Computed values

When trigonal YZr₂N₃ (yttrium zirconium nitride) (P3̄m1) is calculated with MACE-MPA-0 (machine-learned potential), the C44 is 137.3 GPa, the νH is 0.245, the polycrystalline longitudinal elastic wave velocity vl is 7.597 km s⁻¹, the aggregate shear-wave velocity VS is 4.415 km s⁻¹ and the Debye temperature derived from elastic moduli is 620.7 K.

When Pd4SnBi (F-43m) is calculated with WC, the formation enthalpy is -0.15 eV/atom.

We ran rMS-RPBEl on hexagonal YPt₂Al intermetallic (P6₃/mmc) and found that its D(E) averaged from about 0.2 eV below to about 0.2 eV above EF is 0.510 states/eV per atom.

When tetragonal ZrCuGe₂ (zirconium copper germanide) (P4/nmm) is calculated with PBEsol, the D(E) averaged from about 0.2 eV below to about 0.2 eV above EF is 0.419 states/eV per atom.

We ran HISS on orthorhombic Ga₂In₂As₃Sb (Fmm2) and found that its conduction-band effective mass is 0.05 m_e.

When monoclinic Pb₄At₅I₃ (Cm) is calculated with rev-vdW-DF2 (remark: doubtful: it includes the strain energy of another functional's geometry), the E_mix (ref. PbAt₂ and PbI₂, both P63mc) is 0.381 meV/atom.

When NaPd2H (Fd-3m) is calculated with PBEsol on HSE06 bands with spin–orbit coupling (remark: doubtful: the result may have an error that comes from the set-up or the analysis), the hole mobility μh at 300 K (averaged over directions) is 27.79 cm² V⁻¹ s⁻¹.

We ran PBEsol+D3(BJ) on monoclinic Be₂ZnSe₃ (beryllium zinc selenide) (Cc) ((001) biaxial strain, ε = +1.2%) and found that its calculated lowest direct bandgap is 2.681 eV.

When orthorhombic Mg₄Sc₄ZnCu intermetallic (Cmmm) is calculated with SCAN+rVV10, the formation enthalpy is -0.17 eV/atom.

We ran PBEsol on rhombohedral Cd₃Al₂Te₆ (cadmium aluminum telluride) (R3) and found that its conduction-band effective mass is 0.14 m_e.

When tetragonal CaSiAs₂ (I4̄2d) is calculated with DD-RSH-CAM, the calculated band gap is 1.51 eV.

When monoclinic Li₂InAlSe₂S₂ (C2) is calculated with r2SCAN, the V/N is 22.9 Å3/atom.

We ran r2SCAN on SrB2Se4 (Cccm) (remark: doubtful) and found that its hole effective mass mh* harmonically averaged over directions is 0.589 m_e.

When tetragonal NaErO₂ (sodium erbium oxide) (I4₁/amd) is calculated with r2SCAN, the total magnetic moment per atom is 0.75 Bohr magnetons per atom.

When Ba5Mg (P-62m) is calculated with PBEsol, the C33 is 20.89 GPa, the C44 is 4.51 GPa, the free-carrier plasma energy averaged over all directions is 2.112 eV, the ħω_p,ab is 2.112 eV, the Drude plasma energy ħω_p along the c axis is 2.111 eV and the mean ρ0 × λ over crystal directions is 29.71 10⁻¹⁶ Ω m².

We ran PET-OMat-S (machine-learned potential) on Zn3InSnSe2 (R-3m) and found that its compression modulus is 50 GPa.